Simulation summary

We ran DFT-LDA on SnCd₂Se₂Te (P3m1) and found that its average DOS within approximately ±0.2 eV of the Fermi level is 0.155 states/eV per atom. When TiWO₅ (Amm2) (+1.5% uniaxial strain parallel to [001]) is calculated with DFT (PBEsol), the average DOS within approximately ±0.2 eV of the Fermi level is 0.088 states/eV per atom. We ran r2SCAN meta-GGA on ZrPtSi₂ (Pmn2₁) and found that its average DOS within approximately ±0.2 eV of the Fermi level is 0.251 states/eV per atom. We ran DFT (PBEsol) on TiIrO₄ (Cmmm) (+1% uniaxial strain parallel to [001]) and found that its average DOS within approximately ±0.2 eV of the Fermi level is 0.374 states/eV per atom and its strain energy Es is 1.324 meV per atom. We ran PBE+D3(BJ) on InVS2Se2 (Cm) (+2.25% uniaxial strain along [001], other dimensions held) and found that its average DOS within approximately ±0.2 eV of the Fermi level is 0.269 states/eV per atom, its spin polarization around the Fermi energy is 79.85 %, its largest local magnetic moment (spin contribution) is 1.730 Bohr magnetons, its strain energy Es is 2.529 meV per atom and its uniaxial stress (tension positive) is 1.740 GPa. When IrWO₅ (Amm2) (-2% uniaxial strain parallel to [010]) is calculated with DFT (PBEsol), the average DOS within approximately ±0.2 eV of the Fermi level is 0.238 states/eV per atom, the strain energy Es is 6.758 meV per atom and the uniaxial stress (tension positive) is -8.504 GPa. We ran DFT (PBEsol) on LiNbF3 (P63/mmc) and found that its average DOS within approximately ±0.2 eV of the Fermi level is 1.227 states/eV per atom, its shear modulus (VRH average) is 6.75 GPa, its modulus of elasticity (Hill average) is 19.41 GPa, its C11 is 56.45 GPa, its C12 is 44.36 GPa and its C13 is 39.38 GPa. We ran DFT (PBE) on osmium (P6₃/mmc) (at 7.5 gigapascals) and found that its average DOS within approximately ±0.2 eV of the Fermi level is 0.576 states/eV per atom and its mean Fermi speed is 8.162 10⁵ m/s.